Calculated properties

According to DFT-LDA, Zn/La co-doped SrHfO₃ perovskite (1 Zn replacing Hf and 2 La replacing Sr per 8 f.u.) (zero-stress geometry in P1, lowest-energy atomic arrangement found, axes chosen so that a_pc ≤ b_pc ≤ c_pc) (remark: not checked against measurements; includes local shifts around the defects) has a mean polar displacement of Hf along a of 0.003 Å, a mean polar displacement of Hf along b of 0.009 Å, a mean polar displacement of Hf along c of 0.010 Å and an ionic polarization from formal charges of 4.4 μC/cm².